First-principles data

HSE06-D3(BJ)//r2SCAN+rVV10 gives the reaction N-SiH2(NEt2)* + NH2 → N-SiH2(NEtCHMe)* + NH3 (hydrogen abstraction by a radical; following N-H* + SiH2(NEt2)2 → N-SiH2(NEt2)* + HNEt2; the grafted Si is bonded to one NH of the surface) on β-Si3N4(0001) with 6.0 NH2 and 6.0 NH per nm² (1.50 nm² cell) an energy of the slab's lowest unoccupied state relative to the vacuum level after reaction and removal of any gas-phase product of -0.91 eV.
HSE06-D3(BJ)//r2SCAN+rVV10 predicts that the etch reaction BaF2(s) + 2 HCl(g) → BaCl2(g) + 2 HF(g) of bulk BaF2 (Fm-3m) (remark: only r2SCAN+rVV10 has a lab check's verdict) has a net reaction energy per atom removed of 3.41 eV.
r2SCAN meta-GGA predicts that Si_P at the P core of the perfect 60° dislocation in InP (F4̄3m, cubic) (Burgers vector 1/2⟨110⟩, line along ⟨110⟩, glide plane (111), core structure: glide set, with a 5/7 ring and a single period, one defect per 16.7 Å of line) (remark: this method missed its lab check in Si; includes the potential of a charged line, which depends on the cell) has a segregation energy to the dislocation with E_F at VBM + 0.53 eV, sign chosen so that positive means attraction of 1.47 eV and a segregation energy to the dislocation with E_F at VBM + 0.89 eV, sign chosen so that positive means attraction of 0.75 eV.
r2SCAN ΔSCF on r2SCAN+rVV10 geometries gives an O atom (bonded to C, and to Cu of the surface) of intact adsorbed HCOOH on clean Cu(100) surface (adsorbed at a surface density of 0.99 × 10¹⁴ per cm²) (remark: not checked against measurements) an O 1s binding energy shift relative to O bonded to C in gas-phase HCOOH (work function of the adsorbate-free surface added) of -1.88 eV, an O 1s BE shift, initial-state part (adsorbate-free surface WF added, reference: O bonded to C in gas-phase HCOOH) of 1.52 eV and an O 1s BE shift due to final-state effects, referenced to O bound to C in HCOOH vapor (WF of the adsorbate-free surface added to the BE) of -3.40 eV.
harmonic transition-state theory on RPBE//rev-vdW-DF2 gives Mo(NH₂)(CO)₄* → Mo(NH)(CO)₄* + H* on the Mo/N-terminated β-Mo₂N(001) surface (remark: a ligand is bound by another atom than usual; the barrier may be far too high, as the path may not begin at the reactant's lowest pose) a log10 of the rate constant of the forward reaction in s⁻¹ at 200 °C of -3.3, a log10 of the rate constant of the forward reaction in s⁻¹ at 300 °C of -0.4 and a log10 of the rate constant of the forward reaction in s⁻¹ at 400 °C of 1.7.
HSE06 hybrid DFT gives N substituting for O near the a-Al₂O₃/a-InGaZn₄O₇ interface (6.4 Å deep in the a-InGaZn₄O₇ layer measured from interface 1, bonded to 1 Ga, 1 In and 2 Zn) (remark: one site in one model; the glass itself may hold the carrier; includes a wider rearrangement of the stack; this method missed its lab check; includes rebonding) a mass-weighted distortion ΔQ (+1/-1) of 12.5 amu^½ Å.
r2SCAN+rVV10 on rescaled r2SCAN geometries predicts that interstitial Ar (Arᵢ) diffusion in AlCo (Pm3̄m, cubic) (remark: not checked against measurements; run without spin, though r2SCAN would give the crystal moments; the small cell strains the interstitial, raising its energy; the small cell strains the saddle, raising its energy) has a migration energy for three-dimensional diffusion excluding zero-point energy of 0.27 eV and a migration energy E_m for three-dimensional diffusion including r2SCAN ZPE of 0.25 eV.
HSE06 hybrid DFT predicts that Al on W's site in free-standing monolayer 2H-WS2 (remark: a charge is only barely stable; such values missed their lab check) has a trap level E_t − E_v (−/2−) of 2.24 eV, a trap depth E_c − E_t (−/2−) of 0.12 eV and an ε(-1/-2) vs. vacuum of -3.88 eV.
LAK on r2SCAN geometries predicts that a Zn atom (with a share of the trapped electrons; neighbours O at 1.87, 1.89 and 1.89 Å; nearest metal Zn at 2.91 Å; 2.4 Å from the defect) at an O vacancy (charge 0; the missing O was bonded to 2 In and 2 Zn; nearest metals In at 1.5 Å, Zn at 1.9 Å, Zn at 2.4 Å, In at 2.5 Å and Zn at 2.9 Å) in non-crystalline In-Zn oxide of metal composition In:Zn = 1:2 (remark: such values missed their lab check; a learned potential made the glass; includes a lasting rearrangement of the glass) has a ⁶⁷Zn NQCC (C_Q) of 52.1 MHz and a quadrupolar asymmetry parameter η_Q of 0.15.
DD-r2SCAN gives the point defect Pb_Al in α-Al₂O₃ (total spin moment of 0 μB in the +1 charge state and 1 μB in the 0 charge state) (remark: such values missed their lab check) an E(q = +1, R_eq of q = 0) − E(q = +1, R_eq of q = +1) of 1.58 eV, a HR factor, q = +1, starting at the q = 0 geometry of 37, a ħΩ (charge +1, +1/0 configuration coordinate) of 35 meV, an E(q = 0, R_eq of q = +1) − E(q = 0, R_eq of q = 0) of 1.71 eV, a HR factor, q = 0, starting at the q = +1 geometry of 41 and a ħΩ (charge 0, +1/0 configuration coordinate) of 35 meV.
HSE06 on r2SCAN geometries predicts that an O atom (bonded to 2 In and 1 Zn; 3.59 Å from the defect) at an O vacancy (charge 0; the missing O was bonded to 1 In and 2 Zn; nearest metals Zn at 1.7 Å, In at 1.8 Å, Zn at 2.3 Å, Zn at 3.4 Å and Zn at 3.5 Å) in amorphous In-Zn oxide (In:Zn = 1:1) (remark: such values missed their lab check; a learned potential made the glass; the structure isn't a minimum in HSE06) has a ¹⁷O quadrupole coupling constant (C_Q) of 4.01 MHz.
PBEsol ΔSCF on r2SCAN+rVV10 geometries predicts that an Al atom (bonded to O and 2 C, and to As of the surface) of intact adsorbed AlMe2(OiPr) on bare, unpassivated (110) GaAs (adsorbed at a surface density of 0.74 × 10¹⁴ per cm²) (remark: its lab check passed, but had no case like this; its calibration, in a metal, may not carry over) has an E_B(Al 2p3/2) (adsorbate-free surface E_vac = 0, calibrated to one experimental line) of 77.96 eV.
HSE06 ΔSCF on r2SCAN+rVV10 geometries gives a C atom (bonded to 3 H and N; one of 2 alike) of intact adsorbed SiMe3(NMe2) on bare, unpassivated (001) surface of the monoclinic polymorph of HfO₂ (adsorbed at a surface density of 0.95 × 10¹⁴ per cm²) (remark: not checked against measurements; the surface is metastable, as it has a lower form; a bond of the surface opens) a C 1s core-level shift relative to C bonded to 3 H and one N in gas-phase SiMe3(NMe2) of 0.31 eV.
r2SCAN with a full core hole predicts that an O atom (neighbours Ga at 1.86 Å (which has 5 O), Ga at 1.86 Å (3 O), Ga at 2.16 Å (5 O); 3.13 Å from the defect) at an O vacancy (charge 0; the missing O was bonded to 1 In and 2 Ga; nearest metals Ga at 1.4 Å, Ga at 1.5 Å, In at 2.3 Å, In at 3.3 Å and In at 3.7 Å) in amorphous InGaZnO₄ quenched at 270 K/ps (remark: such values missed their lab check; a learned potential made the glass; includes a lasting rearrangement of the glass) has an O K-edge XAS onset shift vs. the same atom in the defect-free structure of 0.01 eV and a change in oxygen K-edge X-ray absorption centroid energy from that of the same atom without the defect of 0.06 eV.
HSE06 hybrid DFT gives near-interface B interstitial in Si₄O₅N₂/Si(001) (0.5 Å into the amorphous Si4O5N2 from interface 2, bonded to 1 O + 2 Si at charge +1, bonded to 1 N + 1 O + 1 Si at charge -1) (remark: one site in one model; a metastable level; includes a wider rearrangement of the stack; this method missed its lab check) a 0/-1 CTL with respect to the VBM of Si of 0.96 eV, an E_C − E_t (0/-1, Si) of 0.17 eV, an ε(0/-1) − E_VBM, a-Si₄O₅N₂ of 3.18 eV and an energy from the 0/-1 transition level up to the amorphous Si₄O₅N₂ CBM of 2.82 eV.
PBEsol ΔSCF on r2SCAN+rVV10 geometries predicts that an O atom (bonded to C and Si, and to Mo of the surface; one of 2 alike) of intact adsorbed Si(OEt)4 on Mo(110), with half a layer of O in threefold hollows (2×1) (coverage 0.89 per nm²) (remark: not checked against measurements; at best metastable, as a reacted form is lower) has a core-level O 1s binding-energy shift (relative to O bonded to C and Si in gaseous Si(OEt)4, after adding the adsorbate-free surface's work function) of 0.27 eV.